Simulation summary

RbHgGaF6 (space group P312), neutral F interstitial, 27-atom cell
functional: HISS
calculated widest band gap in the vicinity of the Fermi level: 4.909 eV
calculated gap between the highest occupied and lowest unoccupied levels: 0.728 eV
net spin magnetisation per cell: 1 μ_B
highest spin moment of any atom: 0.590 μ_B

SnTiK₂O₆ (space group #99), Zr-on-Ti substitution, site fraction 1/4
functional: LDA
mean density of states in a window of roughly ±0.4 eV centred on EF: 0.971 states/eV per atom
net spin magnetisation per cell: 0.000 μ_B
highest spin moment of any atom: 0.000 μ_B

Pd₄Mg₈Ca (space group #12)
functional: r²SCAN
lattice constant a: 10.94 angstrom
b: 9.378 angstrom
unit-cell edge length c: 5.671 angstrom

Nb4WAl (space group C2/m)
functional: PET-OMat-S (machine-learned potential)
Debye temperature ΘD from the average sound velocity: 298.1 K

BiAu₂Sr₂ (space group #127)
functional: HSEsol+SOC
mean density of states in a window of roughly ±0.4 eV centred on EF: 0.422 states/eV per atom

(11-20)-oriented CoTi₃S₆ surface (space group #148), 11.5 Å thin film
functional: LDA
remark: doubtful: it includes the strain energy of another functional's geometry
E_surf: 0.98 J/m2

ordered SrMgSi₀.₅Sn₀.₅ (space group #11)
functional: r²SCAN
cell volume per atom: 28.1 A^3/atom

ordered Mg₀.₇₅Zn₀.₂₅O (space group #15)
functional: r²SCAN+rVV10
calculated widest band gap in the vicinity of the Fermi level: 4.115 eV
calculated gap between the highest occupied and lowest unoccupied levels: 4.115 eV

Cu₃Nb₄ (space group #65), Hf-on-Nb substitution (15-fold site), site fraction 1/16
functional: optPBE-vdW
mean density of states in a window of roughly ±0.4 eV centred on EF: 0.914 states/eV per atom

IrRhGe4 (space group I41/amd), (110) surface, 4.2 Å film
functional: PBEsol
E_surf: 1.12 J/m2

Pb₅SrTe₆ (space group #162)
functional: PBEsol
Hill shear modulus: 19.64 GPa
Young's modulus (Voigt–Reuss–Hill average): 50.89 GPa
highest zone-center phonon frequency of the computed cell: 128.4 1/cm
mixing energy relative to SrTe and PbTe in the P63/mmc structure: 2.351 meV/atom
VRH Poisson's ratio: 0.295
longitudinal wave speed cL in a polycrystal: 2.978 km s⁻¹

Zn3S2Se (space group P3m1), (11-20) surface, 7.7 Å film
functional: PBEsol
E_surf: 0.45 J/m2

(100)-oriented NiRb₂Br₅ surface (space group #107), 7.4 Å thin film
functional: HISS
calculated Eg: 1.33 eV

Cd₆STe₅ (space group #156), neutral interstitial F atom, 36-atom supercell, referenced to the pure elements
functional: r²SCAN+D4
defect formation energy: -2.13 eV

AlCu₄La (space group #65)
functional: r²SCAN
lattice constant a: 5.274 angstrom
b: 8.862 angstrom
unit-cell edge length c: 4.164 angstrom
crystallographic density Dx: 7.168 g cm⁻³
average distance from each atom to its closest neighbor: 2.626 angstrom
mean Al–neighbor distance (8 nearest neighbors): 2.563 angstrom

Sr2NiPdSe4 (space group C2/m)
functional: optB88-vdW
remark: doubtful: it includes the strain energy of another functional's geometry
mixing energy relative to SrPdSe₂ and SrNiSe₂ in the Cmcm structure: 3.116 meV/atom

ordered CaIn₀.₅Ga₀.₅N (space group #99), neutral interstitial H atom, 24-atom supercell, referenced to the pure elements
functional: HSE06
remark: doubtful: it includes the strain energy of another functional's geometry
defect formation energy: -0.50 eV

Zr2Sc4CoBi2 (space group Amm2)
functional: r²SCAN+rVV10
mean density of states in a window of roughly ±0.4 eV centred on EF: 0.885 states/eV per atom

ordered Hf₀.₂₅Zr₀.₂₅Ti₀.₅S₂ (space group #2)
functional: PET-MAD-S 1.6 (machine-learned potential)
remark: doubtful: it includes the strain energy of another functional's geometry
formation enthalpy: -1.67 eV per atom

Sc₅P₄O (space group #79)
functional: MACE-MPA-0 (machine-learned potential)
bulk modulus: 82 GPa

CaB2C2 (space group I4/mcm), (100) surface, 10.7 Å film
functional: HSE12
EA: 3.48 eV

(110)-oriented Pb₆S₅Te surface (space group #10), 3.7 Å thin film
functional: r²SCAN
EA: 3.51 eV

MnPtCu2 (space group P4/mmm), Zn substituting for Pt, 1 in 8
functional: r²SCAN
lattice constant a: 3.768 angstrom
unit-cell edge length c: 3.728 angstrom
mean dopant–neighbour distance over the 12 closest atoms: 2.648 angstrom
per-atom volume change ΔV/V0: -0.253 %

Ti2Mo2CN (space group Imm2), (010) surface, 8.4 Å film
functional: LDA
mean density of states in a window of roughly ±0.2 eV centred on EF: 0.819 states/eV per atom

HfSeH₂ (space group #166), sheet, 1 ML
functional: HSE12s+SOC
calculated lowest direct band-gap energy E_dir: 1.701 eV
hole effective mass mh* harmonically averaged over directions: 0.424 m_0

Ca2TiO4 (space group Fddd), neutral O vacancy, 28-atom cell
functional: DD-PBE0
calculated widest band gap in the vicinity of the Fermi level: 3.470 eV
calculated gap between the highest occupied and lowest unoccupied levels: 3.167 eV

CaYAuSn (space group F-43m), (110) surface, 12.9 Å film
functional: HISS+SOC
remark: doubtful: it includes the strain energy of another functional's geometry
E_surf: 0.72 J/m2

CuTlSe (space group #129), neutral Se-on-Tl antisite defect, cell size N_atoms = 24
functional: LC-ωPBE
remark: doubtful: a missing or small moment may come from starting with too little spin, or none
net spin magnetisation per cell: 0.000 μ_B
highest spin moment of any atom: 0.000 μ_B

Cu₂PdHf₂ (space group #127), Ag-on-Pd substitution, site fraction 1/6
functional: HSE06
mean density of states in a window of roughly ±0.4 eV centred on EF: 0.597 states/eV per atom

(11-20)-oriented Pd₆Ba₂SiAs surface (space group #166), 10.0 Å thin film
functional: PBEsol
mean density of states in a window of roughly ±0.2 eV centred on EF: 0.312 states/eV per atom

InRh₂Ba (space group #166)
functional: r²SCAN+SOC
remark: doubtful: it includes the strain energy of another functional's geometry
formation enthalpy: -0.40 eV per atom

FeCrRhRuP₄ (space group #6)
functional: MACE-MPA-0 (machine-learned potential)
Hill shear modulus: 83.47 GPa
Young's modulus (Voigt–Reuss–Hill average): 214.3 GPa
highest zone-center phonon frequency of the computed cell: 378.6 1/cm
mixing energy relative to RuRhFe₂P₄ and RuRhCr₂P₄ in the Pm structure: 8.052 meV/atom
VRH Poisson's ratio: 0.283
longitudinal wave speed cL in a polycrystal: 6.256 km s⁻¹